{"compound": "In2GaAs3", "space_group": "I-4m2", "system": "(100) surface, 8.3 Å film", "method": "rev-vdW-DF2", "remark": "doubtful: it includes the strain energy of another functional's geometry", "E_surf [J m-2]": 0.60}
{"compound": "ordered PbS₀.₅Se₀.₅(11-20) slab", "space_group": "R-3m", "system": "8.6-Å-thick slab", "method": "DFT (PBEsol)", "remark": "doubtful: it includes the strain energy of another functional's geometry", "E_surf [J m-2]": 0.37}
{"compound": "SnSeTe", "space_group": "P3m1", "system": "(11-20) surface, 6.2 Å film", "method": "DFT (PBEsol)", "E_surf [J m-2]": 0.41}
{"compound": "OZn(10-10) slab", "system": "8.5-Å-thick slab", "method": "DFT (PBEsol)", "remark": "doubtful: it includes the strain energy of another functional's geometry", "E_surf [J m-2]": 1.15}